Calculated properties

Calculations on SiCl₄ on an initially clean (110) surface of NiAl (coverage 1.08 per nm², reacted: split into SiCl3 (on Al and Ni) and Cl (on Al and Ni), 1 Si-Cl bond opened) with r2SCAN+rVV10 (remark: this method missed its lab check; other products may be lower) yield a reactive adsorption energy relative to the gas-phase molecule (negative = exothermic) of -1.56 eV. With r2SCAN-D4//ωB97X-D3(BJ), we obtain for the gas-phase DEA reaction e⁻ + ZrO → Zr + O⁻ (remark: not checked against measurements; a ground state's spin is unsure; an atom's spin-orbit lowering may be too small) a minimum energy thermochemically required for the reaction at 0 K of 6.46 eV. Calculations on the reaction CHNH2* → NH2* + CH* on Hf/N-terminated HfN(100) with r2SCAN+rVV10//rev-vdW-DF2 (remark: the same calculation in rev-vdW-DF2 missed its lab check; the program warned about an electronic state) yield a transition-state energy relative to the adsorbed reactant of 1.02 eV. With r2SCAN+rVV10, we obtain for a free-standing (10-10) film of 8 cation layers cut from α (corundum, R-3c) Al2O3 (indexed on a 4.8 × 4.8 × 13.0 Å cell, 2×1 cell, bare, doped with 2 Mg for Al and 1 O vacancy per 123 Å² cell, dopants in the second cation layer) (remark: not checked against measurements; includes a move of the O vacancy to the surface) a mean Mg ECoN of 4.45, an average bond length around magnesium of 2.059 angstrom, a mean QTAIM charge of Mg of 1.69 e, a shortest interatomic distance d(Mg–Mg) of 6.43 angstrom, a distance from the O vacancy to the nearest Mg atom of 4.53 angstrom and a change in bond vectors far from the dopant atoms (mean) of 0.02 angstrom. Calculations on the gas-phase dissociation Ta(NEt)H3⁻ → TaH3 + NEt⁻ with ωB97M-V//ωB97X-D3(BJ) (remark: not checked against measurements) yield an energy of dissociation at 0 K of 6.98 eV. With ωB97X-D3(BJ), we obtain for the transition state of the gas-phase oxidative addition Rh(acac) + CH4 → RhH(acac)(CH3) (singlet path; acac: acetylacetonate) a modulus of the imaginary frequency ω‡ of 620 cm⁻¹ and a sum of Hirshfeld charges on the atoms of the first reactant of 0.11 e. With RPBE//rev-vdW-DF2, we obtain for the reaction CH* → C* + H* on Ni/Si-terminated NiSi(111) (remark: not checked against measurements; the surface itself rearranges) a ΔrE for separately adsorbed species of 0.43 eV. Calculations on antipolar Pbca-HfO₂ with 12.5% of the host cations replaced by carbon (zero stress, one Hf₂₈C₄O₆₄ special quasirandom structure (SQS)) with DFT (PBEsol) (remark: not checked against measurements) yield a short lattice constant of the pseudocubic cell of 5.029 angstrom, an intermediate pseudocubic lattice constant of 5.062 angstrom and a length of the longest pseudocubic cell edge of 5.223 angstrom. With optB88-vdW//rev-vdW-DF2, we obtain for the reaction cyclo[CH2CH2CH2CH2CHCH]* → cyclo[CH2CH2CH2CHCHCH]* + H* on Ir(111) (remark: not checked against measurements) a ΔrE for separately adsorbed species of -0.54 eV. Calculations on CoSn-type NiIn (after r2SCAN structural relaxation) with PBEsol + Boltzmann transport with a constant mean free path (remark: the same calculation in r2SCAN missed its lab check; so anisotropic that a polycrystal's value can lie far from the mean) yield a 1/(e·abs(mean RH)) at 295 K of 1.80 ×10²² cm⁻³ and a ratio of Hall mobility to mean free path (in nm) at 295 K of 2.66 cm²/(V s). Calculations on the reaction Al-O + HF → Al-F + H-O of one molecule with one Al-O bond in amorphous Zr2Al2O7 (at one 1.76 Å bond picked for a low product, with the attacked Al bonded to 4 O, and the leaving O to 3 Al at angles of 116° and 141° to the bond) with r2SCAN+rVV10 (remark: a learned potential made the glass; other bonds change too; the molecule splits at another bond first; the attacked bond doesn't fully break) yield a ΔE_ZPE for the reaction (starting from the free gas and the empty glass) of 0.13 eV. Calculations on a surface Ru atom (bonded to H, 6 Al and 4 Ru, and to 2 C of the adsorbate; 0.2 Å above the adsorbate-free surface's top heavy atom) beside intact adsorbed acetylacetone (enol) on clean RuAl(110) slab (adsorbed at a surface density of 1.00 × 10¹⁴ per cm²) with PBEsol ΔSCF on r2SCAN+rVV10 geometries (remark: its lab check passed, but had no case like this) yield a Ru 3d5/2 CLS relative to the substrate component of 0.24 eV. Calculations on Ga incorporated on the Zn sublattice adjacent to Mg incorporated on the Zn sublattice in wurtzite ZnO (charge +1, atom: Mg with 4 O at 1.95 to 2.00 Å, part of the defect) with PBEsol ΔSCF on r2SCAN geometries (remark: such values missed their lab check, which had only other elements; the frozen core may make Mg's shifts 10 to 20% too large) yield a ΔEB(Mg 2p) relative to Mg_Zn (q = 0) of 0.54 eV. Calculations on *CH₃CHCH₂ → *CH₃CHCH + *H on NbSi₂(101̄2) (Si-terminated) with optB88-vdW//rev-vdW-DF2 (remark: the same calculation in rev-vdW-DF2 missed its lab check) yield a transition-state energy relative to the adsorbed reactant of 0.85 eV and a saddle-point energy with respect to the gaseous reactant of -0.19 eV. Calculations on the reaction O-H* + HfCp(NMe2)3 → O-Hf(C5H5)(NMe2)2* + HNMe2 (HfCp(NMe2)3 = (cyclopentadienyl)tris(dimethylamido)hafnium) at a full inhibitor layer of (dimethylamino)trimethylsilane (bound by SiMe3(NMe2) + H* → SiC3H9* + C2H7N; 2.5 per nm²), less one molecule per cell, on a-HfO₂ (6.7 OH/nm²) (A = 1.19 nm², P = 10 Pa) with transition-state theory on rev-vdW-DF2//r2SCAN+rVV10 (remark: not checked against measurements; one patch of a glass that a learned potential made; with estimated vibrations) yield a base-10 logarithm of the per-site net rate in s⁻¹ at 150 °C, assuming no competing reactions of -6.6, a base-10 logarithm of the per-site net rate in s⁻¹ at 250 °C, assuming no competing reactions of -6.8 and a base-10 logarithm of the per-site net rate in s⁻¹ at 350 °C, assuming no competing reactions of -6.9. With harmonic transition-state theory on rev-vdW-DF2, we obtain for the conversion of the adsorbates Al(CH₃CH(CH₂)CH₃)3F and TaF₄ into the adsorbates Al(CH₃CH(CH₂)CH₃)2F and Ta(CH₃CH(CH₂)CH₃)F₄ on Al₃Ta(110) terminated by aluminum (remark: this method missed its lab check on barriers; the barrier may be too low, as DFT didn't follow the whole path) a log10 of the site-normalized forward rate constant in s⁻¹ at unit coverages, 200 °C of -2.5, a log10 of the site-normalized forward rate constant in s⁻¹ at unit coverages, 300 °C of 0.1, a log10 of the site-normalized forward rate constant in s⁻¹ at unit coverages, 400 °C of 1.9 and a log10 of the backward rate constant in site⁻¹ s⁻¹ at 300 °C and unit coverages of -0.4. Calculations on a C atom (bonded to O and W, and to 3 Ru of the surface; one of 3 alike) of intact adsorbed W(CO)6 on Ru(0001) with a quarter monolayer of atomic oxygen adsorbed at hcp hollows in a (2×2) arrangement (adsorbed at a surface density of 0.99 × 10¹⁴ per cm²) with r2SCAN+rVV10 (remark: at best metastable, as a reacted form is lower) yield a C–O bond length of 1.24 angstrom, a C–W bond length of 2.09 angstrom, a minimum C–Ru bond distance to the substrate of 2.17 angstrom, a maximum C–Ru bond distance to the substrate of 2.28 angstrom and a height relative to the topmost heavy atom of the surface before adsorption of 0.5 angstrom. With r2SCAN+rVV10, we obtain for initially clean Cu(100) after adsorption of 23.7 O atoms per nm² (1.01 nm² surface cell) (remark: a rebuilt layer, which a real surface needn't reach; from a provisional projection; its electronic state is in doubt; r2SCAN+rVV10's magnetism here may be an artefact) an avg. O-Cu ICOHP (added O bonded to 4 Cu, ≥1 of them over 0.6 Å above it) of -2.42 eV and a mean ICOBI per O–Cu bond for added O coordinated to 4 Cu and lying more than 0.6 Å below at least one of them of 0.29. Calculations on vacancy-compensated Zn-doped Pca2₁ ZrO₂, Zn on 3.12% of cation sites and vacancies on 1.56% of O sites (σ = 0, one Zr₃₁ZnO₆₃ SQS supercell, coherent polarization reversal with polar/spacer layer exchange) with r2SCAN+rVV10 (remark: this method missed its lab check; real films switch at far lower fields) yield a theoretical intrinsic coercivity from the steepest slope of the polarization-reversal path, forward of 8.6 MV/cm and an intrinsic Ec from the steepest slope of the path (backward) of 6.6 MV/cm. With HSE06 on r2SCAN geometries, we obtain for an In atom (neighbours O at 2.11, 2.14, 2.32, 2.43 and 2.56 Å; H at 1.79 Å; nearest metal Ga at 3.01 Å; 1.79 Å from the defect) at interstitial H (charge -1; as H on metal; nearest metals In at 1.8 Å, Ga at 2.8 Å, In at 3.1 Å, In at 3.1 Å and Zn at 3.2 Å) in amorphous InGaZnO4 of low density (4.75 g/cm³) (remark: such values missed their lab check, which had only other elements; a learned potential made the glass; usually not the lowest form at this charge) a ¹¹⁵In C_Q of 445 MHz and an EFG asymmetry parameter η of 0.79. Calculations on an antiparallel bilayer of PtS2 in AbC AcB stacking (under a vertical pressure of 8 GPa, sites lettered from the bottom, anions in capitals) with optB86b-vdW (remark: not checked against measurements; sensitive to the choice of valence shells) yield an interlayer separation measured between the facing planes of atoms of 2.281 angstrom. Calculations on a free-standing 0.78 nm diameter [100] nanowire of NbP (I41md) (10 atoms per repeat, as Nb5P5) with DFT (r2SCAN) (remark: this method missed its lab check on elements' work functions) yield a work function of 4.18 eV. With ωB97M-V//ωB97X-D3(BJ), we obtain for the gas-phase dissociative ionization e⁻ + GeMe(NH2)3 → GeMe(NH2)2⁺ + NH2 + 2 e⁻ (remark: not checked against measurements) a minimum energy thermochemically required for the reaction at 0 K of 9.60 eV. Calculations on a T-phase PtSe₂ homobilayer with parallel AA stacking (registry given bottom first, anions in caps) with optB86b-vdW (remark: not checked against measurements) yield a rigid-layer shear (C) mode frequency of 25.6 cm⁻¹ and a rigid-layer breathing mode frequency of 25.7 cm⁻¹.